cubic InAs (indium arsenide) (space group F-43m), under uniaxial compression along [111], all other stress components relaxed by RPBE (remark: past the first instability in r2SCAN) => σ_true (compression positive) at compressive strain ε = 20% 11.7 GPa, σ_true (compression positive) at compressive strain ε = 22% 11.8 GPa, σ_true (compression positive) at compressive strain ε = 23% 11.6 GPa, σ_true (compression positive) at compressive strain ε = 24% 10.8 GPa